At the detailed balance with unit sticking on RPBE//rev-vdW-DF2 level, AlH₂(hfac) on Ru(0001) (hfac: hexafluoroacetylacetonate) (remark: the same calculation in rev-vdW-DF2 missed its lab check on binding energies; some starts fell apart, so it may be short-lived) shows a log10 of the desorption rate constant in s⁻¹ (200 °C) of 5.3, a log10 of the desorption rate constant in s⁻¹ (300 °C) of 7.7 and a log10 of the desorption rate constant in s⁻¹ (400 °C) of 9.4.
According to DFT (r2SCAN), Vac_O-N_O in monoclinic zirconia (in its lowest form at each charge) (remark: not checked against measurements) has a transition level above valence band (+1/0) of 3.20 eV, a pressure coefficient of the transition level's height above the valence band (+1/0) of 0 meV/GPa and a pressure coefficient of the transition level's depth below the conduction band (+1/0) of 1 meV/GPa.
According to DFT (PBEsol), the band of the antisymmetric Si-N stretch of NH bonded to two Si (mixed with the bend of NH bonded to two Si; one mode per cell) at the reacting site after the step N-H* + Hf(NMe2)4 → N-Hf(NMe2)3* + HNMe2 on β-phase Si₃N₄ (0001) surface with areal densities of 6.0 NH₂/nm² and 6.0 NH/nm² (1.5 nm² cell) (remark: such values missed their lab check in r2SCAN+rVV10; the product may have lower forms) has a harmonic wavenumber of 901 cm-1.
At the DFT (r2SCAN) level, N on O's site in a stack of monoclinic HfO2(001) between Ti3AlC(001) electrodes (4.6 Å from the electrode's outer plane at interface 1, in the monoclinic HfO2, at a site bonded to 3 Hf, 7.5×10¹³ per cm²) (remark: one site in one model; not checked against measurements) shows a formation energy at the electrode's Fermi level (against N2 molecules and O2 molecules) of 2.63 eV.
At the r2SCAN+rVV10 level, the reaction SiH4(g) → SiH3* + H* (dissociative adsorption; SiH3 goes to the Ge atom and H to the Si atom) at the two atoms of one dimer (bare Si and bare Ge) on clean Si0.75Ge0.25(001)-2×1, strained to the lattice of Si (−1.0%) (2.36 nm² cell) (remark: one random arrangement of the alloy) shows a zero-point correction to the activation barrier (from the adsorbed state) of -0.02 eV, a zero-point correction to the transition-state energy (relative to the separated reactants) of 0.02 eV, a zero-point correction to the adsorption energy before reaction of 0.04 eV and a zero-point correction to the reaction energy (from the separated reactants to the product) of 0.05 eV.
At the DFT (r2SCAN) level, polar orthorhombic (Pca21) HfO2 with Zr on 25% of the cation sites, with the dopants filling adjacent cation planes in turn, normal to the polar phase's a axis (stress-free, Hf24Zr8O64 cell, lowest unconstrained path found for polarization reversal in 32 formula units) (remark: not checked against measurements) shows a switching barrier of 61.8 meV per formula unit.
At the r2SCAN+rVV10 with PBEsol's Born charges and ε∞ level, r-TiO₂ (rutile phase) ((101) film clamped to the lattice of MoO2, space group P1, the ideal rutile cell's axes, single domain at 0 K and fixed strain) (remark: this method missed its lab check; undoped rutile TiO2 comes out much too soft) shows a permittivity between fields of ±1 MV/cm (normal to the film) of 126, a polarization induced by 1 MV/cm (normal to the film, in the stiffer sense) of 11.03 μC/cm² and an energy density stored at 1 MV/cm (normal to the film, in the stiffer sense) of 5.53 J/cm³.
According to scalar-relativistic ωB97M-V, the Fe–Pt pair (neutral atoms, isolated) (lowest electronic state found, relative to the separate atoms) (remark: not checked against measurements; lacks spin-orbit coupling, which matters here) has an interaction energy (1.6 Å apart) of 6.267 eV, an interaction energy (1.8 Å apart) of 0.268 eV and an interaction energy (2 Å apart) of -1.923 eV.
At the LDA on r2SCAN+rVV10 geometries level, Gd in place of Hf at the head-to-tail 90° domain wall on (011) in polar orthorhombic (Pca21) HfO2 (a twin that exchanges b and c, by the operation (a,c,b), charge -1, defect at (0, 0, 0) of the non-polar parent's cell, one defect per 74 Å² of wall, wall moving with oxygen staying in its cation tetrahedron) (remark: not checked against measurements) shows a barrier for the same area of wall without the defect of 0.088 eV.
According to B2GP-PLYP-D3(BJ)//ωB97X-D3(BJ), the gas-phase ion-pair formation e⁻ + MoO2Cl(OMe) → MoO2Cl⁻ + OCH3⁺ (rearranged) + e⁻ (remark: not checked against measurements; a ground state's spin is unsure) has a thermochemical threshold energy at 0 K of 9.25 eV.
According to HSE06 on r2SCAN+rVV10 geometries, layered hexagonal (held flat) AlN with Sc on 25% of the cation sites (clamped to the wurtzite phase's (0001) plane at +1% biaxial strain, one quasi-random Al36Sc12N48 cell) (remark: this method missed its lab check) has a calculated band gap (counting any defect levels) of 2.8 eV.
At the LAK on r2SCAN geometries level, the P6₃mc phase of ZnO with 1.39% of its zinc atoms replaced by gallium (5.9×10²⁰ cm⁻³) (periodic array of neutral dopants, at the undoped r2SCAN lattice, no spin-orbit coupling) (remark: not checked against measurements) shows a number of free electrons per dopant of 1.
At the DFT-LDA level, GaN (wurtzite), Zn content 16.7% and Sn content 16.7% of cation sites (stress-free, one quasi-random Ga32Zn8Sn8N48 cell) (remark: the same calculation in r2SCAN+rVV10 missed its lab check; the gap is narrow, which makes responses unsure) shows an optical permittivity perpendicular to c of 6.86 and an optical permittivity along c of 7.07.
At the rev-vdW-DF2 on r2SCAN+rVV10 geometries level, the reaction Si-O + HF → Si-F + H-O of one molecule with one Si-O bond in carbon-doped oxide (SiCOH) with one CH3 per Si (amorphous Si₂₂C₂₂O₃₃H₆₆ model) (at the bond with the lowest transition state found) (remark: barely checked against measurements; the glass is a bond-switching model; probably about 0.2 eV too low, to judge by coupled cluster on molecules; a higher saddle may lie on the way) shows an activation barrier (from the molecule's lowest state beside the bond) of 1.08 eV.
According to r2SCAN+rVV10//rev-vdW-DF2, the elementary step Ta(CH₃)₃Cl₂* → Ta(CH₂)(CH₃)₂Cl₂* + H* on the N-terminated (10-11) surface of ε-phase TaN (remark: this method puts whole depositions too far uphill) has a reaction energy (each species adsorbed separately) of -1.35 eV.
At the ωB97M-V/C-PCM//B3LYP-D4 level, the aqueous cleavage of the Si-C bond of Si(CH2SiH3)2F-CH2SiH3 (a cluster model of SiC or SiCO) by water (3 further explicit waters, in pure water, associative path) (remark: this method missed its lab check; in ωB97M-V/SMD it lies below a neighboring minimum, so is no barrier from that side) shows a Gibbs energy of the second transition state relative to the separated reactants (H transfer, 25 °C) of 117.5 kJ/mol.